First-principles data

r²SCAN run on Zn₂SnSe₄ (I4̄) finished: shear modulus μ = 23 GPa, elastic modulus (E) = 58 GPa
r²SCAN run on LaPdPt₃B (P6/mmm) finished: shear modulus μ = 68 GPa, elastic modulus (E) = 181 GPa
r²SCAN+rVV10 run on Y₃GaN₂ (P6₃/mmc) finished: shear modulus μ = 75 GPa, elastic modulus (E) = 185 GPa
r²SCAN+rVV10 run on La₁₆Pd₁₅ZnSb₃₂ (I4̄2m) finished: shear modulus μ = 30 GPa, elastic modulus (E) = 78 GPa
r²SCAN+rVV10 run on AuRu₁₁O₄₈ (P1) finished: shear modulus μ = 8 GPa, elastic modulus (E) = 20 GPa
r²SCAN run on KV₃O₇ (C2/m) finished: shear modulus μ = 42 GPa, elastic modulus (E) = 105 GPa
r²SCAN run on Ti3InN (Pm-3m) finished: shear modulus μ = 68.5 GPa, elastic modulus (E) = 179 GPa
GGA-PBEsol run on V₅GeSi₂ (I4/mcm) finished: shear modulus μ = 126 GPa, elastic modulus (E) = 311 GPa
r²SCAN run on SnNbS2 (P63/mmc) finished: shear modulus μ = 33 GPa, elastic modulus (E) = 87 GPa
r²SCAN run on HfTa5N6 (P-62m) finished: shear modulus μ = 191 GPa, elastic modulus (E) = 476 GPa
r²SCAN run on YTiNi (P4/nmm) finished: shear modulus μ = 35 GPa, elastic modulus (E) = 92 GPa
r²SCAN run on ZrTa2N (P4/nmm) finished: shear modulus μ = 82 GPa, elastic modulus (E) = 219 GPa
GGA-PBEsol run on Ti₄GeSi₃ (P2₁/m) finished: shear modulus μ = 99 GPa, elastic modulus (E) = 243 GPa
r²SCAN+rVV10 run on Sc₄BSe₃ (R3̄m) finished: shear modulus μ = 46 GPa, elastic modulus (E) = 117 GPa
r²SCAN+U run on Ga₂VO₄ (Imma) finished: shear modulus μ = 83 GPa, elastic modulus (E) = 219 GPa
r²SCAN+rVV10 run on RbCuTe₃ (P2₁/c) finished: shear modulus μ = 6 GPa, elastic modulus (E) = 17 GPa